First-principles data

1. Ba4Pb2Bi5 [P2/m]: PET-OMat-S (machine-learned potential) bulk modulus K 28 GPa
2. Ta3Nb2N5 [P-6m2], neutral Ta on the Nb site (TaNb), 40-site supercell: vdW-DF density of states within about 0.4 eV of the Fermi energy 0.107 states/eV per atom
3. SrPt2CuGa [I-4m2], (100) surface, 6.3 Å film: HISS calculated energy band gap 0.00 eV
4. Ba2Ti3Se8 [C2/m]: DFT-HSE06 calculated direct band gap 1.204 eV
5. TaMo5 [P-3m1], (10-10) surface, t_film = 3.9 Å: r2SCAN+D3(BJ)-ATM+SOC (remark: doubtful: it includes the strain energy of another functional's geometry) surface energy 3.40 J m-2
6. YbAg2Si2 [I4/mmm], (100) surface, 6.2 Å film: DFT-r2SCAN surface energy 1.32 J m-2
7. tolbachite (copper dichloride) [C2/m], isolated sheet, 5 monolayers: DFT (LDA) (remark: doubtful) WF 6.89 eV
8. Hf2TiGeO8 [P2/m], neutral missing O atom (VO) (next to 2 Hf and 1 Ti), 24 atoms per supercell, pure elements as reference: DFT-HSE06 (remark: doubtful) formation energy E_f 6.56 eV
9. Cu9ZnGa2 [P4/mmm], neutral missing Zn atom (VZn), 48-site supercell: DFT-r2SCAN average outward displacement of the defect's nearest neighbors -0.043 angstrom, largest displacement of a host atom 0.045 angstrom
10. NiAu2 [I4/mmm], Pt at the Au position (PtAu), 1 out of 18: DFT-r2SCAN energy of substitution -0.24 eV
11. VCoGe [F-43m]: GW (G0W0@r2SCAN) calculated widest DOS gap near the Fermi level E_F 0.800 eV, calculated energy gap between occupied and unoccupied states 0.800 eV
12. AgCu [P4/mmm], (1 1 0) surface, t_film = 6.1 Å: r2SCAN+D4 (remark: doubtful) density of states within about 0.2 eV of the Fermi energy 0.244 states/eV per atom